DFT results

amorphous SiO2 with 4.1 OH per nm², reaction O-H* + (O)2Si(SiCl3)Cl* → (O)3Si(SiCl3)* + HCl (later ligand exchange; following O-H* + Si2Cl6 → O-Si(SiCl3)Cl2* + HCl and then O-H* + O-Si(SiCl3)Cl2* → (O)2Si(SiCl3)Cl* + HCl; the grafted Si is bonded to two O of the surface; SiCl3 = trichlorosilyl), 1.45 nm² cell
functional: ωB97M-V//r2SCAN+rVV10
remark: not checked against measurements; may be largely strain; one patch of a glass that a learned potential made
energy of reaction to the separated products: 2.06 eV
reaction energy ΔE before by-product desorption, products adsorbed: 1.83 eV
product desorption energy: 0.23 eV

an O vacancy in amorphous Ga-Zn oxide (Ga:Zn = 2:1), 168-atom sample no. 5
functional: r²SCAN
remark: a learned potential made the glass; not checked against measurements; the RPA puts such levels lower in energy; corrected for the glass's own relaxation
E_c − E(+2/0), lowest-energy site for each charge state: 0.01 eV

amorphous In-Ga oxide (In:Ga = 1:1), In atom (bonded to 5 O; 3.21 Å from the defect) at interstitial H (charge +1; as a hydroxyl; nearest metals Ga at 2.4 Å, In at 2.6 Å, In at 2.6 Å, In at 2.9 Å and In at 3.2 Å)
functional: r²SCAN
remark: not checked against measurements; a learned potential made the glass; without the cell's charged background, about 0.2 eV higher per unit of positive charge; with the core hole its sign may differ
initial-state In 1s core-level shift (CLS) from the mean In binding energy in the defect-free film: -0.03 eV
initial-state chemical shift of the In 1s XPS binding energy from the same atom's defect-free value: 0.19 eV

amorphous oxide with a metal composition of In:Ga:Zn = 2:3:1, In atom (neighbours O at 2.09, 2.14, 2.17, 2.19 and 2.21 Å; nearest metal Ga at 3.12 Å; 2.58 Å from the defect) at an O vacancy (charge +1; the missing O was bonded to 1 In and 2 Ga; nearest metals Ga at 1.9 Å, In at 2.6 Å, Ga at 2.8 Å, In at 3.2 Å and Ga at 3.5 Å)
functional: HSE06 on r2SCAN geometries
remark: a learned potential made the glass; it may ionize in a larger cell; this form is never the stable one in HSE06
site-projected s spin magnetisation (PAW sphere): 0.012 electrons
p-projected spin density integrated over the atomic PAW sphere: 0.007 electrons
d spin density integrated over the atom's PAW sphere: 0.003 electrons

dissociative ionization of gas-phase SbO2Cl by electron impact to give SbOCl⁺ + O + 2e⁻
functional: r2SCAN-D4//ωB97X-D3(BJ)
remark: not checked against measurements
thermochemical threshold E_th(0 K): 12.22 eV

clean GaAs(110) surface, reaction Mg (adatom) + Ga (top layer) → Mg (top layer) + Ga (adatom) (an adatom's exchange into the top layer), in-plane supercell area 1.35 nm²
functional: RPBE//r2SCAN+rVV10
remark: not checked against measurements
energy barrier: 1.00 eV
reverse reaction barrier: 0.87 eV

amorphous Si2N2O with 1.7 NH2, 3.4 OH and 3.4 NH per nm², reaction O-H* + SiMe3(NMe2) → O-SiMe3* + HNMe2 (SiMe3(NMe2) = (dimethylamino)trimethylsilane), 1.18 nm² cell
functional: rev-vdW-DF2//r2SCAN+rVV10
remark: not checked against measurements; its edge-sharing tetrahedra may be unusually reactive; one patch of a glass that a learned potential made; the slab has a lower form
reaction energy from the separated reactants to the adsorbed products: -1.22 eV
reaction energy from the separated reactants to the separated products: -0.88 eV
by-product desorption energy: 0.34 eV

O vacancy in the near-interface region of amorphous HfO2 on a single WS2 layer, site in the amorphous HfO2 film, 5.2 Å off interface 1, CN = 4 (Hf)
functional: HSE06+D3(BJ)
remark: one site in one model; one charge is only metastable; this method missed its lab check
defect level (+1/0) above the valence band edge of monolayer WS2: 2.14 eV
transition level below conduction band of monolayer WS2 (+1/0): -0.07 eV
(+1/0) charge transition level above the VBM of amorphous HfO2: 3.44 eV
E_C − E_t (+1/0, a-HfO2): 2.12 eV

fluorinated anatase TiO2(101), with 10.3 F per nm², reaction Ti(CH3)4* → Ti vacancy + Ti(CH3)4(g) at a top Ti atom (originally bonded to 4 O and 2 F), 1.16 nm² cell
functional: HSE06-D3(BJ)//r2SCAN+rVV10
remark: not checked against measurements; a state may be metastable
desorption energy (E_des) of the etch product: 2.17 eV

Pca2_1 ZrO2(111) ferroelectric capacitor with W(111) electrodes under short-circuit boundary conditions, 6 cation planes thick, bcc W strained to fit the film, abrupt single-domain model, polarization counted from cubic fluorite, planes counted from the interface that the polarization points away from
functional: r2SCAN+rVV10
remark: not checked against measurements; the electrode is strained by up to 7.2%
mean cation Bader charge q_Bader in cation plane 1: 2.53 e
mean cation Bader charge q_Bader in cation plane 2: 2.68 e
mean cation Bader charge q_Bader in cation plane 3: 2.68 e
mean cation Bader charge q_Bader in cation plane 4: 2.68 e
mean cation Bader charge q_Bader in cation plane 5: 2.68 e
mean cation Bader charge q_Bader in cation plane 6: 2.47 e

detachment of PF3 from surface-bound Ni(PF3), with both PF3 and Ni staying adsorbed, on Ni/Si-terminated NiSi(111)
functional: rev-vdW-DF2
Ni–P distance in the transition state, breaking bond: 2.26 Å
ν_imag of the transition state (magnitude, slab frozen): 51 cm^-1
net atomic Bader charges summed over the adsorbate in the transition state: -0.40 e
zero-point energy correction to the forward activation energy: -0.02 eV

amorphous form of In2O3, In atom (neighbours O at 2.10, 2.15, 2.20, 2.21, 2.22 and 2.23 Å; nearest metal In at 3.20 Å; 2.76 Å from the defect) at interstitial H (charge +1; as a hydroxyl; nearest metals In at 2.5 Å, In at 2.5 Å, In at 2.6 Å, In at 2.7 Å and In at 2.8 Å)
functional: LAK ΔSCF on r2SCAN geometries
remark: not checked against measurements; a learned potential made the glass; without the cell's charged background, about 0.2 eV higher per unit of positive charge
In 3d binding energy relative to the average for indium in the defect-free film: -0.15 eV

aqueous cleavage of the Si-Si bond of SiH(OSiH3)2-SiH3 (a cluster model of silicon's native oxide) by F⁻, explicit solvation by 3 further H2O, 1 mol dm⁻³ etchant, by an associative mechanism
functional: B3LYP-D4/C-PCM
remark: this method missed its lab check; B3LYP-D4 and ωB97M-V disagree, so the saddle may be misplaced
free energy difference at 25 °C between the two points that fix the ωB97M-V barrier (upper minus lower): 85.3 kJ/mol

amorphous In-Ga-Zn oxide (In:Ga:Zn = 1:3:2), metal atom (of those within 4 Å) whose 1s level changes most at interstitial H (charge +1)
functional: r2SCAN ΔSCF
remark: not checked against measurements; a learned potential made the glass; without the cell's charged background, about 0.2 eV higher per unit of positive charge
Ga 2p BE shift vs. the defect-free film's Ga mean (average of 8 Ga sites): 0.37 eV
lowest Ga 2p chemical shift from the mean gallium binding energy in the defect-free film (8 sites where the atom is gallium): -0.02 eV
Ga 2p core-level binding energy shift relative to the Ga average in the defect-free film (maximum over 8 sites where the atom is Ga): 0.71 eV
Zn 2p BE shift vs. the defect-free film's Zn mean (average of 10 Zn sites): 0.41 eV
lowest Zn 2p chemical shift from the mean zinc binding energy in the defect-free film (10 sites where the atom is zinc): -0.06 eV
Zn 2p core-level binding energy shift relative to the Zn average in the defect-free film (maximum over 10 sites where the atom is Zn): 0.88 eV

dimerized Si0.5Ge0.5(100) (2×1) precovered with one H per dimer atom and loaded with an additional 2.4 HF per nm², recoil ejection of SiF3 from the surface, COM kick to SiF3 along the outward normal, 1 Si-Ge bond to slab, group's Si at depth 1.01 Å from topmost atom, A_cell = 1.22 nm², T = 0 K
functional: HSE06 on r2SCAN geometries
remark: not checked against measurements
ΔE for removal of neutral SiF3 to infinity (all atoms frozen): 2.95 eV

amorphous oxide with a metal composition of In:Ga:Zn = 4:1:1, O atom (bonded to 2 In, 1 Ga and 1 Zn; 2.70 Å from the defect) at an O vacancy (charge +2; the missing O was bonded to 3 In and 1 Ga; nearest metals In at 2.2 Å, In at 2.3 Å, In at 2.4 Å, Ga at 2.4 Å and In at 3.1 Å)
functional: r²SCAN
remark: not checked against measurements; a learned potential made the glass; without the cell's charged background, about 0.2 eV higher per unit of positive charge; with the core hole its sign may differ
initial-state O 1s core-level shift (CLS) from the mean O binding energy in the defect-free film: 0.68 eV
initial-state chemical shift of the O 1s XPS binding energy from the same atom's defect-free value: 0.69 eV

bulk solid AlF3 (R-3c), etch reaction AlF3(s) + CH3CN(g) → AlF3(CH3CN)(g)
functional: ωB97M-V//r2SCAN+rVV10
remark: only r2SCAN+rVV10 has a lab check's verdict
overall reaction energy per atom removed: 1.85 eV

Ge-Ge bond oxidation by aqueous H2O2 in wet etching of germanium (modeled as a GeF3-GeH3 cluster), stepwise oxidative pathway, 1 M etchant, 3 added explicit waters
functional: PBE0-D3(BJ)/SMD//B3LYP-D4
remark: this method missed its lab check
Gibbs free energy of the product complex relative to the separated reactants at 25 °C: -345.5 kJ/mol

the gas-phase reaction cyclo[CH(CH3)CH2CH2CH2CH2CH2] → cyclo[CH2CH2CH2CH2CH2CH] + CH3
functional: a collision-limit estimate on r2SCAN-D4//PBE0-D3(BJ) with Lindemann falloff
remark: not checked against measurements
log10 of the upper-bound first-order rate constant (s⁻¹) at 300 °C under 100 Pa of N2: -11.0

Al2O3 (aluminium oxide), recoil event initiated on the aluminum sublattice, corundum-type, 6-fold O coordination, 190-atom cell, T = 0 K, single 39.1 eV recoil event, launched ~3° off one of its bond axes toward the bonded atom, 3° from the vector to a bonded neighbor and 115° from [0001], aimed to pass 0.1 Å from the O atom 1.9 Å ahead
functional: HSE06 on r2SCAN geometries
remark: not checked against measurements
trajectory's peak potential energy above that of the defect-free crystal: 28.25 eV

single Zn atom adsorbed on graphene
functional: r2SCAN+rVV10
shortest adatom–C bond length at the saddle point of the hop with the lowest activation energy: 3.40 Å
elevation above the unadsorbed surface's outermost atom at the activated state of the easiest hop: 3.33 Å
q_Bader at the saddle point of the easiest hop: 0.02 e
magnitude of the Hirshfeld atomic spin population N↑ − N↓ of the adatom at the easiest hop's saddle point: 0.00 Bohr magnetons

gaseous LaH(vinyl)2⁻, doublet, anion of: hydridodivinyllanthanum
functional: ωB97X-D3(BJ)
Hirshfeld charge q(La): 0.12 e
Hirshfeld net atomic charge of the lone H substituent at the central La: -0.30 e
Hirshfeld charge on each vinyl ligand: -0.41 e
Hirshfeld spin population ρ_spin(La): 0.93
net Hirshfeld spin population at the lone H ligand of the central La: 0.01
Hirshfeld spin population on each vinyl ligand: 0.03

heavily aluminum-doped silicon (Fd-3m, 3.12% of sites substituted, 1.5×10²¹ cm⁻³), neutral dopants on a regular lattice, r2SCAN cell of the dopant-free crystal, SOC off
functional: LAK on r2SCAN geometries
remark: not checked against measurements
energy shift of the top of the valence band on doping, with the cores of the host atoms lined up: 0.213 eV
fraction of spectral weight preserved at the valence band edge: 92 %
Al contribution to the valence band maximum: 5.4 %
doping-induced conduction band edge shift (aligned at the host cores): 0.106 eV
band-unfolding weight of the CBM state: 98 %
Al contribution to the conduction band minimum: 2.0 %

amorphous oxide with a metal composition of In:Ga:Zn = 2:2:1, O atom (bonded to 1 In, 2 Ga and 1 Zn at 1.88 to 2.32 Å), melt-quench model no. 5, without defects
functional: LAK on r2SCAN geometries
remark: such values missed their lab check; a learned potential made the glass
nuclear quadrupole coupling constant C_Q of ¹⁷O: 2.56 MHz

Bi diffusion along the Σ5 (310)[001] symmetric tilt grain boundary in fcc Cu
functional: RPBE
remark: the same calculation in r2SCAN missed its lab check; may depend on the cell's width
energy penalty for Bi as an interstitial or interstitialcy relative to its most stable state there: 0.28 eV

Ru (0001), bare, reaction Ru(cymene)(chd) → Ru(cymene)* + chd* (Ru(cymene)(chd) = (1,3-cyclohexadiene)(p-cymene)ruthenium) at a full inhibitor layer of acetylacetone (enol) (bound by Hacac → C5H7O2* + ½ H2; 2.5 per nm²), 1.57 nm² surface unit cell, gas-phase pressure of 10 Pa
functional: transition-state theory on rev-vdW-DF2//r2SCAN+rVV10
remark: not checked against measurements; from a constrained structure, not a true saddle; its electronic state is in doubt; the inhibitors move aside, over an unknown barrier; with estimated vibrations
log10 of the rate constant from the adsorbed state in s⁻¹ at 250 °C: -22.3

β-Si3N4(0001) with 6.0 Cl and 6.0 NH per nm², reaction Cl* + aniline → NHPh* + HCl, 1.50 nm² cell, gas at 10 Pa
functional: transition-state theory on r2SCAN+rVV10
remark: this method missed its lab check on sticking probabilities
Arrhenius activation energy for reaction from the adsorbed state (250 °C): 1.77 eV
log10(ν / s⁻¹) of the reaction out of the adsorbed state at 250 °C: 10.6
log10 of the rate constant from the adsorbed state in s⁻¹ at 250 °C: -6.5
log10 of the rate constant of the reverse reaction in s⁻¹ at 250 °C: -2.5
lg of the reactive collision probability at the surface at 250 °C: -20.0

an isolated pair of neutral Cs and Ir atoms, lowest electronic state found, classical scattering by the repulsive part of the potential, by centre-of-mass energy
functional: scalar-relativistic PBE0
remark: not checked against measurements
momentum-transport cross section for collisions at 100 eV: 5.65 Å²
momentum-transport cross section for collisions at 300 eV: 3.82 Å²
momentum-transport cross section for collisions at 1000 eV: 2.25 Å²
momentum-transport cross section for collisions at 3000 eV: 1.26 Å²

the gas-phase dissociation AlH(SiMe3)⁺ → Al(SiMe3) + H⁺
functional: ωB97M-V//ωB97X-D3(BJ)
remark: not checked against measurements
reaction energy for dissociation at 0 K: 9.80 eV

AlN (aluminium nitride), substitutional magnesium on the aluminum site, charge 0, spin 1/2, about C3v symmetry, nucleus: Mg with 4 N at 1.99 to 2.25 Å, part of the defect, 2.25 Å from the atom with the most spin
functional: PBEsol on HSE06 geometries
magnesium-25 quadrupole coupling constant eQV_zz/h: 17.8 MHz
net unpaired spin inside the atomic Voronoi polyhedron: 0.018 electrons

single P_Al defect 2.8 Å beneath the Al-terminated RuAl(100) surface
functional: rev-vdW-DF2
height of the phosphorus atom over the uppermost atoms of the pristine surface: -2.85 Å
off-center displacement of P: 0.03 Å
shortest P–Ru distance: 2.48 Å
shortest P–Al distance: 2.91 Å
Bader net atomic charge Q(P): -0.20 e
maximum atomic displacement d_max in the host: 0.10 Å

amorphous form of InGaZnO4, O atom (bonded to 1 In and 3 Zn; 2.50 Å from the defect) at an O vacancy holding two H (charge 0; as two H on metals; the missing O was bonded to 2 Ga and 1 Zn; nearest metals Ga at 1.9 Å, Zn at 2.1 Å, Ga at 2.5 Å, Ga at 3.1 Å and Zn at 3.4 Å)
functional: LAK on r2SCAN geometries
remark: such values missed their lab check; a learned potential made the glass
nuclear quadrupole coupling constant C_Q of ¹⁷O: -2.34 MHz